* Eu2GeO8Ru [P1]: r2SCAN shifted to the HSE06 gap RI (long-wavelength limit) 2.40, ε∞ 5.78, refractive index at 589 nm 2.87, long-wavelength birefringence 0.201, Δn(589 nm) 0.416, direct absorption edge (α = 1 μm⁻¹) 2.38 eV
* beta-GeSe2 [P21/c]: r2SCAN+rVV10 shifted to the HSE06 gap RI (long-wavelength limit) 2.50, ε∞ 6.25, refractive index at 589 nm 2.72, long-wavelength birefringence 0.129, Δn(589 nm) 0.183, direct absorption edge (α = 1 μm⁻¹) 2.68 eV [experiment: GeSe2 (phase not stated): refractive index = 3.32 (at 589 nm, greatest principal value)]
* C10H18 [P21/c]: r2SCAN+rVV10 shifted to the HSE06 gap RI (long-wavelength limit) 1.62, ε∞ 2.61, refractive index at 589 nm 1.64, long-wavelength birefringence 0.087, Δn(589 nm) 0.100, Vd 45
* InN4ReSr2 [P-1]: r2SCAN shifted to the HSE06 gap RI (long-wavelength limit) 2.56, ε∞ 6.55, refractive index at 589 nm 2.88, long-wavelength birefringence 0.123, Δn(589 nm) 0.258, direct absorption edge (α = 1 μm⁻¹) 2.42 eV
* C12H9N3O2S [P-1]: r2SCAN+rVV10 shifted to the HSE06 gap RI (long-wavelength limit) 1.88, ε∞ 3.53, refractive index at 589 nm 1.95, long-wavelength birefringence 0.339, Δn(589 nm) 0.399, Vd 14
* F2OV [P1]: r2SCAN+U shifted to the HSE06 gap RI (long-wavelength limit) 1.98, ε∞ 3.90, refractive index at 589 nm 2.14, long-wavelength birefringence 0.430, Δn(589 nm) 0.603, direct absorption edge (α = 1 μm⁻¹) 2.67 eV
* B2BaS4 [Cccm]: r2SCAN shifted to the HSE06 gap RI (long-wavelength limit) 2.13, ε∞ 4.53, refractive index at 589 nm 2.19, long-wavelength birefringence 0.102, Δn(589 nm) 0.113, Vd 26
* As2BaCu2O8 [P-1]: r2SCAN shifted to the HSE06 gap RI (long-wavelength limit) 1.76, ε∞ 3.11, refractive index at 589 nm 1.80, long-wavelength birefringence 0.124, Δn(589 nm) 0.155, Vd 28
* half-Heusler IrNbSn: r2SCAN shifted to the HSE06 gap RI (long-wavelength limit) 4.19, ε∞ 17.6, refractive index at 589 nm 5.69, direct absorption edge (α = 1 μm⁻¹) 1.81 eV, computed optical absorption onset relative to Eg 0.52 eV, direct absorption edge (α = 10 μm⁻¹) 2.12 eV
* C3H6BiI2NS2 [C2/c]: r2SCAN shifted to the HSE06 gap with spin–orbit coupling RI (long-wavelength limit) 2.28, ε∞ 5.20, refractive index at 589 nm 2.57, long-wavelength birefringence 0.082, Δn(589 nm) 0.273, direct absorption edge (α = 1 μm⁻¹) 2.65 eV
* Ag3F7Fe [Cm]: r2SCAN+U shifted to the HSE06 gap RI (long-wavelength limit) 2.25, ε∞ 5.06, refractive index at 589 nm 1.21, long-wavelength birefringence 1.035, Δn(589 nm) 1.209, direct absorption edge (α = 1 μm⁻¹) 1.00 eV
* Ag5F8Na [C2]: r2SCAN shifted to the HSE06 gap RI (long-wavelength limit) 2.35, ε∞ 5.53, refractive index at 589 nm 2.40, long-wavelength birefringence 0.790, Δn(589 nm) 2.182, direct absorption edge (α = 1 μm⁻¹) 1.69 eV
* NaAlOS [Pmc21]: r2SCAN shifted to the HSE06 gap RI (long-wavelength limit) 1.79, ε∞ 3.19, refractive index at 589 nm 1.82, long-wavelength birefringence 0.132, Δn(589 nm) 0.148, Vd 32
* Br2Te2U [P-1]: r2SCAN+rVV10 shifted to the HSE06 gap RI (long-wavelength limit) 2.58, ε∞ 6.67, refractive index at 589 nm 2.85, long-wavelength birefringence 0.237, Δn(589 nm) 0.687, direct absorption edge (α = 1 μm⁻¹) 1.53 eV
* Br8Pb3Ra [Pm-3m]: r2SCAN+rVV10 shifted to the HSE06 gap RI (long-wavelength limit) 2.14, ε∞ 4.57, refractive index at 589 nm 2.23, Vd 16, direct absorption edge (α = 1 μm⁻¹) 3.82 eV, computed optical absorption onset relative to Eg 0.25 eV
* CrF3H6N2 [C2/m]: r2SCAN+U+rVV10 shifted to the HSE06 gap RI (long-wavelength limit) 1.55, ε∞ 2.40, refractive index at 589 nm 1.56, long-wavelength birefringence 0.052, Δn(589 nm) 0.057, Vd 64
* MgCoAs2O7 [P21/c]: r2SCAN+U shifted to the HSE06 gap RI (long-wavelength limit) 1.77, ε∞ 3.14, refractive index at 589 nm 1.80, long-wavelength birefringence 0.046, Δn(589 nm) 0.048, Vd 42
* BiO6PbPu [P-31c]: r2SCAN shifted to the HSE06 gap RI (long-wavelength limit) 2.51, ε∞ 6.30, refractive index at 589 nm 2.80, long-wavelength birefringence 0.273, Δn(589 nm) 0.354, direct absorption edge (α = 1 μm⁻¹) 2.53 eV
* CoLi4MnO6 [C2]: r2SCAN+U shifted to the HSE06 gap RI (long-wavelength limit) 2.33, ε∞ 5.41, refractive index at 589 nm 2.48, long-wavelength birefringence 0.217, Δn(589 nm) 0.275, Vd 10
* C4H16I4N2O2Pb [P21/c]: r2SCAN+rVV10 shifted to the HSE06 gap RI (long-wavelength limit) 2.04, ε∞ 4.18, refractive index at 589 nm 2.20, long-wavelength birefringence 0.054, Δn(589 nm) 0.124, direct absorption edge (α = 1 μm⁻¹) 2.61 eV
* Ca2O3V [P-3m1]: r2SCAN+U shifted to the HSE06 gap RI (long-wavelength limit) 2.03, ε∞ 4.10, refractive index at 589 nm 2.09, long-wavelength birefringence 0.062, Δn(589 nm) 0.081, Vd 20
* Ba3LaZnWReO12 [R3m]: r2SCAN shifted to the HSE06 gap RI (long-wavelength limit) 2.22, ε∞ 4.95, refractive index at 589 nm 2.31, long-wavelength birefringence 0.057, Δn(589 nm) 0.061, Vd 19
* 6H-Cl3MnRb: r2SCAN+U+rVV10 shifted to the HSE06 gap RI (long-wavelength limit) 1.73, ε∞ 3.01, refractive index at 589 nm 1.76, long-wavelength birefringence 0.008, Δn(589 nm) 0.008, Vd 40 [experiment: refractive index = 1.6923 (hexagonal, at 579.1 nm, in the basal plane)]
* BiCrO5Pa [C2/c]: r2SCAN+U shifted to the HSE06 gap RI (long-wavelength limit) 2.68, ε∞ 7.16, refractive index at 589 nm 2.00, long-wavelength birefringence 0.393, Δn(589 nm) 0.668, direct absorption edge (α = 1 μm⁻¹) 0.89 eV
* BCu2H2LiO10P2 [C2/c]: r2SCAN shifted to the HSE06 gap RI (long-wavelength limit) 1.67, ε∞ 2.78, refractive index at 589 nm 1.69, long-wavelength birefringence 0.070, Δn(589 nm) 0.076, Vd 41
* Ba3Fe2Ga2Al2O12 [P21]: r2SCAN+U shifted to the HSE06 gap RI (long-wavelength limit) 1.76, ε∞ 3.11, refractive index at 589 nm 1.79, long-wavelength birefringence 0.018, Δn(589 nm) 0.018, Vd 36
* CeLi3Se3 [R-3]: r2SCAN shifted to the HSE06 gap RI (long-wavelength limit) 2.00, ε∞ 4.01, refractive index at 589 nm 2.05, long-wavelength birefringence 0.017, Δn(589 nm) 0.018, Vd 30
* RbSH·H2O [Cmc21]: r2SCAN+rVV10 shifted to the HSE06 gap RI (long-wavelength limit) 1.66, ε∞ 2.75, refractive index at 589 nm 1.69, long-wavelength birefringence 0.040, Δn(589 nm) 0.044, Vd 34
* C10H24Cl2GeP2 [C2/c]: r2SCAN+rVV10 shifted to the HSE06 gap RI (long-wavelength limit) 1.79, ε∞ 3.21, refractive index at 589 nm 1.83, long-wavelength birefringence 0.062, Δn(589 nm) 0.071, Vd 30
* LiHfCoSn [F-43m]: r2SCAN shifted to the HSE06 gap RI (long-wavelength limit) 4.19, ε∞ 17.6, refractive index at 589 nm 6.50, direct absorption edge (α = 1 μm⁻¹) 2.16 eV, computed optical absorption onset relative to Eg 0.55 eV, direct absorption edge (α = 10 μm⁻¹) 2.17 eV
* Ca2LiN4Tc [Pmn21]: r2SCAN shifted to the HSE06 gap RI (long-wavelength limit) 2.35, ε∞ 5.51, refractive index at 589 nm 2.51, long-wavelength birefringence 0.082, Δn(589 nm) 0.113, Vd 10
* PSb3Sr6 [P21/c]: r2SCAN+rVV10 shifted to the HSE06 gap RI (long-wavelength limit) 2.78, ε∞ 7.70, refractive index at 589 nm 3.67, long-wavelength birefringence 0.067, Δn(589 nm) 0.324, direct absorption edge (α = 1 μm⁻¹) 1.60 eV